Crystal & Space group & Case & Functional & Remark & Result \\
\hline
Sr2PdNi3Sn4 & P-4m2 & neutral Sn interstitial, 30-atom cell & r2SCAN+rVV10 & - & DOS within ~0.4 eV of EF 0.512 states/eV per atom \\
nickel digermanide (NiGe2) & Fm-3m & (311) facet, film thickness 8.5 Å & GAM & - & work function Φ 4.51 eV \\
Mg2RhNiSb2 & Ibam & (010) facet, film thickness 12.4 Å & r2SCAN & - & surface energy σ 0.65 J m-2 \\
VCo3Ga2 & P4/mmm & - & HSE12s & - & calculated energy band gap 0.00 eV \\
Ca2BiF & P21/c & - & vdW-DF3-opt1 & - & calculated smallest direct gap 0.934 eV \\
Cs2AgRhF6 & Fm-3m & (110) facet, film thickness 9.3 Å & r2SCAN & - & ionization potential (IP) 5.40 eV \\
sodium chromate(VI) (Na2CrO4) & I-42m & - & r2SCAN+rVV10 & doubtful & hole effective mass (harmonic mean over directions) 8.714 m₀ \\
Pt2Zn4AlSi & P-6m2 & - & BLYP & - & DOS within ~0.2 eV of EF 0.156 states/eV per atom \\
VNbCSn & P-3m1 & Zr atom occupying a vanadium lattice site, 1 of 8 replaced & HSE06 & - & substitution energy E_sub -0.58 eV \\
HfZr3N2 & Amm2 & (010) surface, 3.8 Å film & r2SCAN & - & mean distance to the closest neighbouring atom 2.196 angstrom; slab thickness d between the centres of the outermost atoms 2.847 angstrom; separation of the closest pair of atoms 2.176 angstrom \\
Nb3WV2C6 & Pm & neutral Nb monovacancy (site 3 of 3), vs. pure elements, 24 atoms/cell & PBEsol & - & formation enthalpy 4.58 eV \\
FeSnPb & Ima2 & - & mBEEF & - & total magnetic moment per atom 0.91 μ_B/atom \\
BaMgBiH & P3m1 & (11-20) facet, film thickness 9.6 Å & r2SCAN & - & ionization potential (IP) 4.25 eV \\
Heusler NbCo2Al & - & (110) facet, film thickness 4.2 Å & HSE06 & - & total magnetic moment per atom 0.50 μ_B/atom \\
Mn2NiAl3 & P4/mmm & (101) facet, film thickness 8.0 Å & r2SCAN & - & surface energy σ 1.96 J m-2 \\
Zr6SnGeSi2 & Amm2 & - & r2SCAN & - & volume per atom 19.9 Å^3/atom \\
Hf2Ta2AlC3 & P63/mmc & Zr atom occupying a Hf lattice site, Zr doping level: 25% & r2SCAN+SOC & - & DOS within ~0.4 eV of EF 0.245 states/eV per atom \\
Fr2Li2ZnHgSe4 & C222 & - & DD-r2SCANH & - & calculated energy band gap 2.45 eV \\
ScPd & Cmcm & (110) surface, 9.4 Å film & r2SCAN+D3(BJ)-ATM & - & work function Φ 2.72 eV \\
Nb5Se4 & I4/m & Cl atom occupying a Se lattice site, 1 of 12 replaced & LDA & - & DOS within ~0.4 eV of EF 0.567 states/eV per atom \\
RhPt4 & - & slab model of the (110) surface, parent-cubic {210} orientation, with a thickness of about 9 Å & PBEsol+SOC & - & calculated energy band gap 0.00 eV \\
FeBi2O6 & P42/mnm & Si atom occupying a Bi lattice site, 1 of 8 replaced & PBEsol+DMFT & - & largest persistent d-electron local moment in the paramagnet 4.677 Bohr magnetons; largest instantaneous d-shell moment m_inst 4.710 Bohr magnetons \\
Ba2La2Co4O11 & Pmmm & neutral Co vacancy (6-fold site), 38-atom cell & HSE06 & - & DOS within ~0.4 eV of EF 0.077 states/eV per atom; spin polarization near the Fermi level 99.86 %; total spin moment ms of the cell 15 Bohr magnetons; maximum local spin moment 2.582 Bohr magnetons \\
CrTiZrN3 & I4mm & neutral Cr-on-Zr antisite, vs. pure elements, 30 atoms/cell & r2SCAN+rVV10 & - & formation enthalpy 2.25 eV \\
Sc3AsTe & P21/m & (010) facet, film thickness 5.9 Å & r2SCAN+rVV10 & - & DOS within ~0.2 eV of EF 0.992 states/eV per atom \\
Ni2As & Fm-3m & (111) surface, 12.5 Å film & SOGGA & - & work function Φ 4.71 eV \\
TaNb4TiC3 & Cm & neutral C vacancy (next to 4 Nb and 2 Ti), 36-atom cell & PBEsol & - & DOS within ~0.4 eV of EF 0.500 states/eV per atom \\
Pd7AgSe2 & I4/mmm & neutral Pd monovacancy (12-fold site), 30 atoms/cell & r2SCAN & - & mean radial displacement of the defect's first coordination shell (positive outward) -0.007 angstrom; largest displacement magnitude among host-lattice atoms 0.069 angstrom \\
MgZr & P4/nmm & (110) facet, film thickness 10.8 Å & r2SCAN & - & surface energy σ 1.40 J m-2 \\
CsPbCl2Br & P4/mbm & (100) facet, film thickness 7.7 Å & HSE06 & - & mean distance to the closest neighbouring atom 2.899 angstrom; slab thickness d between the centres of the outermost atoms 6.504 angstrom; separation of the closest pair of atoms 2.622 angstrom \\
PtNi3Al4 & I4/mmm & - & LDA & - & DOS within ~0.4 eV of EF 0.416 states/eV per atom \\
VPt7 & I4/mmm & (100) facet, film thickness 3.9 Å & PBEsol+DMFT & - & largest persistent d-electron local moment in the paramagnet 0.360 Bohr magnetons; largest instantaneous d-shell moment m_inst 1.897 Bohr magnetons; mass enhancement factor 1.046 \\